Calculations on the gas-phase dissociation AlMe2(SiH3)⁻ → AlMe2 + SiH3⁻ with ωB97M-V//ωB97X-D3(BJ) (remark: not checked against measurements) yield an energy of dissociation at 0 K of 1.99 eV.